Within DFT-PBEsol, AgGeSb (F-43m) (remark: without LO-TO splitting) is found to have an ω_max(Γ) of 132 cm⁻¹.
ZrNbMo (P3m1) was studied in PBEsol+DMFT, where its calculated band gap Eg equals 0.00 eV.